DFT results

PBEsol run on Y₂ZrO₃ (#139), fixed Y₂ZrN₃ cell (remark: without LO-TO splitting) finished: ω_max(Γ) = 454 cm⁻¹
PET-OMat-S (machine-learned potential) run on La₂Ni₂Sn (#71) (remark: without LO-TO splitting) finished: ω_max(Γ) = 164 cm⁻¹